Calculated properties

CuNbO3 in R-3c, no. 167 was studied in PBEsol, where its a-axis length equals 5.148 Å, its cell parameter along the c axis equals 14.26 Å, its calculated density equals 6.224 g/cm3, its average nearest-neighbor distance equals 1.964 Å and its shortest interatomic distance d_min equals 1.954 Å.
Within PBE, SnF2 in P41212 is found to have an a-axis length of 5.245 Å and a cell parameter along the c axis of 8.461 Å.
Within PBEsol, HgCdS2 in P63mc is found to have an a-axis length of 4.148 Å, a cell parameter along the c axis of 13.51 Å, a calculated density of 6.221 g/cm3, an average nearest-neighbor distance of 2.534 Å and a shortest interatomic distance d_min of 2.529 Å.
Ga_Ti in Sr2HfTiO6 in I4/m, no. 87 (substituted fraction x = 1/4) was studied in PBEsol, where its a-axis length equals 5.614 Å, its cell parameter along the c axis equals 8.029 Å, its doped-site bond distance d_avg, averaged over the 6 nearest neighbours equals 1.982 Å and its change in cell volume per atom equals 0.336 %.